Computed values

When Ge2Pd3SiTi3 [Imm2, no. 44] is calculated with GGA-PBEsol, the directional harmonic mean hole mass ⟨1/mh*⟩⁻¹ is 0.866 m₀.

When AlGaN5Sc3 [Imm2, no. 44] is calculated with r²SCAN, the directional harmonic mean hole mass ⟨1/mh*⟩⁻¹ is 0.437 m₀.

When fcc Xe [Fm-3m, no. 225] is calculated with r2SCAN+D3(BJ), the directional harmonic mean hole mass ⟨1/mh*⟩⁻¹ is 1.520 m₀.

We ran SCAN on BaFGeSc [P4/nmm, no. 129] (remark: doubtful) and found that its directional harmonic mean hole mass ⟨1/mh*⟩⁻¹ is 4.441 m₀.

When CdMg2O4Zn [P3m1, no. 156] (-1.2% isotropic strain within the (0001) plane) is calculated with vdW-DF-cx, the directional harmonic mean hole mass ⟨1/mh*⟩⁻¹ is 0.928 m₀, the energy difference ΔE with respect to the unstrained lattice is 1.850 meV atom⁻¹ and the avg. in-plane stress (+ = tension) is -1.706 GPa.

When Cd2HgMg3Te6 [Cm, no. 8] (uniaxial [100] strain of -1.5%) is calculated with vdW-DF2, the directional harmonic mean hole mass ⟨1/mh*⟩⁻¹ is 0.235 m₀.

We ran GGA-PBEsol on CdSSe5Zn5 [P3m1, no. 156] (uniaxial [11-20] strain of -0.8%) and found that its directional harmonic mean hole mass ⟨1/mh*⟩⁻¹ is 0.278 m₀, its energy difference ΔE with respect to the unstrained lattice is 0.380 meV atom⁻¹ and its longitudinal stress in uniaxial tension (+) or compression (−) is -0.579 GPa.

When NiO3Zr [R-3, no. 148] is calculated with HSE, the directional harmonic mean hole mass ⟨1/mh*⟩⁻¹ is 1.528 m₀ and the maximum local spin moment is 1.752 Bohr magnetons.

We ran rVV10 on C2H2N6O4 [P21/c, no. 14] (6 GPa) (remark: doubtful: two programs disagree under rVV10) and found that its directional harmonic mean hole mass ⟨1/mh*⟩⁻¹ is 4.841 m₀.

We ran r²SCAN on BCaLiN2 [I-4m2, no. 119] (remark: doubtful) and found that its directional harmonic mean hole mass ⟨1/mh*⟩⁻¹ is 3.300 m₀.

We ran r2SCAN+rVV10 on Cd2Pb3S5 [R3m, no. 160] and found that its directional harmonic mean hole mass ⟨1/mh*⟩⁻¹ is 0.873 m₀.

When SnF4 [C2/c] (at 1 GPa) is calculated with mBJ (remark: doubtful), the directional harmonic mean hole mass ⟨1/mh*⟩⁻¹ is 4.195 m₀.